Calculated properties

When CsSr2YBr8 (space group P2/m) is calculated with r2SCAN+rVV10, the effective electron mass at 22° to the [101] direction is 4.1 mₑ and the effective electron mass at 21° to the [10−1] direction is 6.7 mₑ.
We ran r2SCAN+U on LiNiCoF6 (space group P42nm) and found that its ab-plane effective electron mass is 24 mₑ.
When TlGa2Cl8 (space group C2/m) is calculated with r2SCAN+rVV10, the effective mass of electrons normal to the (100) plane is 3.8 mₑ, the electron mass parallel to the c-axis is 19 mₑ and the electron effective mass m_e* along the b direction is 28 mₑ.
When RbTl2UCl6 (space group R3) is calculated with r2SCAN+U, the ab-plane effective electron mass is 1.7 mₑ and the electron mass parallel to the c-axis is 1.1 mₑ.
When Co2(TeO3)Cl2 (space group P21/m) is calculated with r2SCAN+U+rVV10, the electron effective mass m_e* along the b direction is 7.7 mₑ and the effective electron mass at 5° to the [101] direction is 38 mₑ.
When C4H7NO6 (space group P21/c) is calculated with r2SCAN+rVV10, the electron effective mass m_e* along the b direction is 3.0 mₑ and the electron mass parallel to the c-axis is 7.2 mₑ.
We ran r2SCAN on B8O (space group Pm) and found that its electron effective mass along a direction 4° from the reciprocal axis c* is 0.62 mₑ, its electron effective mass m_e* along the b direction is 0.71 mₑ and its electron effective mass m_e* at 4° from a is 1.2 mₑ.
We ran r2SCAN+U on NiMnF6 (space group R-3) and found that its ab-plane effective electron mass is 5.0 mₑ and its electron mass parallel to the c-axis is 2.6 mₑ.